DFT results

crystal; space group; system; method; IP [eV]
Rb5Cl4I; C2/m; (100) surface, 6.8 Å film; r²SCAN; 5.19